compound	space group	case	functional	result
NaAgIrF₆	P3̄1c, #163	Mössbauer hyperfine parameters of 193Ir	r2SCAN	quadrupole splitting ΔE_Q of Ir -6.35 mm/s; electric field gradient V_zz at Ir -41.2 ×10²¹ V/m²; (V_xx − V_yy)/V_zz at the Ir site 0.04
La6IrPd3	P21/c	193Ir Mössbauer spectrum	r2SCAN	quadrupole splitting ΔE_Q of Ir 2.23 mm/s; electric field gradient V_zz at Ir 14.3 ×10²¹ V/m²; (V_xx − V_yy)/V_zz at the Ir site 0.27
YAu₂Si	Cmcm, #63	Mössbauer hyperfine parameters of 197Au	r2SCAN	quadrupole splitting ΔE_Q of Au -1.12 mm/s; electric field gradient V_zz at Au -9.31 ×10²¹ V/m²; (V_xx − V_yy)/V_zz at the Au site 0.94
SrMgAu2Sn	I-4m2	197Au Mössbauer spectrum	r2SCAN	quadrupole splitting ΔE_Q of Au 2.40 mm/s; electric field gradient V_zz at Au 22.4 ×10²¹ V/m²; (V_xx − V_yy)/V_zz at the Au site 0.25
Ca₅Au₂Sb₅	C2/m, #12	Mössbauer hyperfine parameters of 197Au	r2SCAN+rVV10	quadrupole splitting ΔE_Q of Au 3.64 mm/s; electric field gradient V_zz at Au 34.3 ×10²¹ V/m²; (V_xx − V_yy)/V_zz at the Au site 0.05
Ca₃Au₂Bi₃	Cmcm, #63	Mössbauer hyperfine parameters of 197Au	r2SCAN+rVV10	quadrupole splitting ΔE_Q of Au 1.80 mm/s; electric field gradient V_zz at Au 16.7 ×10²¹ V/m²; (V_xx − V_yy)/V_zz at the Au site 0.35
LaIrAl4Si2	P4/mmm	193Ir Mössbauer spectrum	r2SCAN	quadrupole splitting ΔE_Q of Ir 1.54 mm/s; electric field gradient V_zz at Ir 9.96 ×10²¹ V/m²; (V_xx − V_yy)/V_zz at the Ir site 0.00
CaFeIrSi₂	I4̄m2, #119	Mössbauer hyperfine parameters of 193Ir	r2SCAN	quadrupole splitting ΔE_Q of Ir 0.81 mm/s; electric field gradient V_zz at Ir 4.73 ×10²¹ V/m²; (V_xx − V_yy)/V_zz at the Ir site 0.85
Ba₂Cu₂IrO₆	C2/m, #12	Mössbauer hyperfine parameters of 193Ir	r2SCAN	quadrupole splitting ΔE_Q of Ir -0.85 mm/s; electric field gradient V_zz at Ir -5.25 ×10²¹ V/m²; (V_xx − V_yy)/V_zz at the Ir site 0.58
HfIr₂Au	P4/mmm, #123	Mössbauer hyperfine parameters of 197Au	r2SCAN	quadrupole splitting ΔE_Q of Au -0.38 mm/s; electric field gradient V_zz at Au -3.59 ×10²¹ V/m²; (V_xx − V_yy)/V_zz at the Au site 0.00
Zr3NiIr2Zn2Al	Amm2	193Ir Mössbauer spectrum	r2SCAN	quadrupole splitting ΔE_Q of Ir 5.36 mm/s; electric field gradient V_zz at Ir 34.6 ×10²¹ V/m²; (V_xx − V_yy)/V_zz at the Ir site 0.15
AuS₃O₉F₃	P2₁/c, #14	Mössbauer hyperfine parameters of 197Au	r2SCAN+rVV10	quadrupole splitting ΔE_Q of Au -1.42 mm/s; electric field gradient V_zz at Au -13.3 ×10²¹ V/m²; (V_xx − V_yy)/V_zz at the Au site 0.17